DFT results

nitrogen at the coincidence-lattice interface between Cu(111) and the Al-terminated (0001) face of wurtzite-structure AlN, interfacial solute density of one atom per 0.72 nm², 13:9 surface cells in coincidence at 13.9°, AlN side strained by -2.2% and -2.2% by RPBE (remark: not checked against measurements; an idealized interface, with no sites tried inside the AlN) → minimum segregation energy over all sites, relative to an interstitial site in bulk Cu (negative if bound) -1.62 eV